Computed values

| crystal | symmetry | system | functional | result |
|---|---|---|---|---|
| Ga4B3N7 | R3m | - | HSE | computed lowest direct bandgap 4.049 eV; hole conductivity effective mass (directional harmonic mean) 0.544 m_e |
| CaIn2BaCl6 | R3 | on the lattice of CaIn2PbCl6 | mTASK | computed lowest direct bandgap 5.806 eV |